compound, case, functional, remark, result
amorphous Al2O3 with 7.2 OH per nm², "reaction O-H* + Ta(NMe2)5 → O-Ta(NMe2)4* + HNMe2 (Ta(NMe2)5 = pentakis(dimethylamido)tantalum), 1.11 nm² cell, gas at 10 Pa", transition-state theory on ωB97M-V//r2SCAN+rVV10, r2SCAN+rVV10 missed its lab check on sticking probabilities; crowded by its periodic images; includes a rearrangement of the surface; one patch of a glass that a learned potential made; other bonds change too; the slab has a lower form, "log10 of the site-normalized net reaction rate in s⁻¹ at 150 °C, with competing channels neglected 4.1; log10 of the site-normalized net reaction rate in s⁻¹ at 250 °C, with competing channels neglected 4.1; log10 of the site-normalized net reaction rate in s⁻¹ at 350 °C, with competing channels neglected 4.0; log10 of the site-normalized net reaction rate in s⁻¹ at 450 °C, with competing channels neglected 4.0"
amorphous Si₃N₄ surface with 4.3 NH₂ nm⁻² and 4.3 NH nm⁻², "reaction N-H* + Ru(cymene)(chd) → N-Ru(cymene)(chd·H)* (Ru(cymene)(chd) = (1,3-cyclohexadiene)(p-cymene)ruthenium) at a full inhibitor layer of acetic acid (bound by AcOH + NH2* → C2H3O2* + NH3; 4.3 per nm²), less one molecule per cell,, 1.16 nm² supercell, gas pressure 10 Pa", transition-state theory on ωB97M-V//r2SCAN+rVV10, "not checked against measurements; a spectator ligand has slipped on or left its metal; an unconfirmed saddle; its edge-sharing tetrahedra may be unusually reactive; one patch of a glass that a learned potential made; the product can fall back, so it assumes a further step that takes 1 s; the slab has a lower form; with estimated vibrations", "log10 of the site-normalized net reaction rate in s⁻¹ at 150 °C, with competing channels neglected -17.7; log10 of the site-normalized net reaction rate in s⁻¹ at 250 °C, with competing channels neglected -17.0; log10 of the site-normalized net reaction rate in s⁻¹ at 350 °C, with competing channels neglected -16.7"
amorphous HfO₂ surface bearing 6.7 OH groups per nm², "reaction MoOF4 → MoOF3* + F*, 1.19 nm² supercell, gas pressure 10 Pa", transition-state theory on rev-vdW-DF2//r2SCAN+rVV10, "this method missed its lab check on sticking probabilities; a higher saddle may lie on the way; includes a rearrangement of the surface; one patch of a glass that a learned potential made; other bonds change too; the adsorbed molecule has a nearly broken bond; the product can fall back, so it assumes a further step that takes 1 s", "log10 of the site-normalized net reaction rate in s⁻¹ at 150 °C, with competing channels neglected -3.9; log10 of the site-normalized net reaction rate in s⁻¹ at 250 °C, with competing channels neglected -3.3; log10 of the site-normalized net reaction rate in s⁻¹ at 350 °C, with competing channels neglected -2.8; log10 of the site-normalized net reaction rate in s⁻¹ at 450 °C, with competing channels neglected -2.8"
bare (100) face of TiN, "reaction [C2H6N]* + Ru(EtCp)2 → EtCp* + [C2H6N]Ru(EtCp) (Ru(EtCp)2 = bis(ethylcyclopentadienyl)ruthenium) at a full inhibitor layer of bis(dimethylamino)dimethylsilane (bound by SiMe2(NMe2)2 → SiC4H12N* + C2H6N*; 1.1 per nm²), 1.78 nm² supercell, gas pressure 10 Pa", transition-state theory on r2SCAN+rVV10, "not checked against measurements; from a constrained structure, not a true saddle; the final products' energy is unknown; with estimated vibrations", "log10 of the site-normalized net reaction rate in s⁻¹ at 150 °C, with competing channels neglected -39.4; log10 of the site-normalized net reaction rate in s⁻¹ at 250 °C, with competing channels neglected -32.1; log10 of the site-normalized net reaction rate in s⁻¹ at 350 °C, with competing channels neglected -27.0"
bare W(110) surface, "reaction [C5H7O2]* + MoOF4 → F* + [C5H7O2]MoOF3* at a full inhibitor layer of acetylacetone (enol) (bound by Hacac → C5H7O2* + ½ H2; 2.7 per nm²), 1.48 nm² supercell, gas pressure 10 Pa", transition-state theory on rev-vdW-DF2//r2SCAN+rVV10, "not checked against measurements; an unconfirmed saddle; the adsorbed precursor is ionized, so this holds only at about one per cell; the product can fall back, so it assumes a further step that takes 1 s; with estimated vibrations", "log10 of the site-normalized net reaction rate in s⁻¹ at 250 °C, with competing channels neglected -15.1; log10 of the site-normalized net reaction rate in s⁻¹ at 400 °C, with competing channels neglected -14.8; log10 of the site-normalized net reaction rate in s⁻¹ at 550 °C, with competing channels neglected -14.6"
"methylated amorphous SiO2 (a model of SiOCH), with 2.8 Si-CH3 and 1.4 OH per nm², carrying the product of O-H* + Mo(NtBu)2(NMe2)2 → O-Mo(NtBu)2(NMe2)* + HNMe2", "reaction Mo(NtBu)2(NMe2)* + H2 → MoH(NtBu)2* + HNMe2, 1.45 nm² cell, gas at 10 Pa", transition-state theory on r2SCAN+rVV10, not checked against measurements; one patch of a glass that a learned potential made; the reference surface relaxed to a lower form; the slab may have a lower form, "log10 of the site-normalized net reaction rate in s⁻¹ at 150 °C, with competing channels neglected -12.5; log10 of the site-normalized net reaction rate in s⁻¹ at 250 °C, with competing channels neglected -9.6; log10 of the site-normalized net reaction rate in s⁻¹ at 350 °C, with competing channels neglected -7.6; log10 of the site-normalized net reaction rate in s⁻¹ at 450 °C, with competing channels neglected -6.2"
bare Ru(0001), "reaction FC6H4NH2 → C6H5FN* + H* (by N-H scission), 1.01 nm² cell, gas at 10 Pa", transition-state theory on r2SCAN+rVV10, this method missed its lab check on sticking probabilities; assumes that the H is carried off; with estimated vibrations, "log10 of the site-normalized net reaction rate in s⁻¹ at 150 °C, with competing channels neglected 3.6; log10 of the site-normalized net reaction rate in s⁻¹ at 250 °C, with competing channels neglected 4.3; log10 of the site-normalized net reaction rate in s⁻¹ at 350 °C, with competing channels neglected 4.3; log10 of the site-normalized net reaction rate in s⁻¹ at 450 °C, with competing channels neglected 4.3"
bare Cu(111) surface, "reaction imidazole → C3H3N2* + H* (by C-H scission), 0.88 nm² supercell, gas pressure 10 Pa", transition-state theory on rev-vdW-DF2//r2SCAN+rVV10, this method missed its lab check on sticking probabilities; assumes that the H is carried off, "log10 of the site-normalized net reaction rate in s⁻¹ at 150 °C, with competing channels neglected -3.1; log10 of the site-normalized net reaction rate in s⁻¹ at 250 °C, with competing channels neglected -2.5; log10 of the site-normalized net reaction rate in s⁻¹ at 350 °C, with competing channels neglected -2.1; log10 of the site-normalized net reaction rate in s⁻¹ at 450 °C, with competing channels neglected -1.7"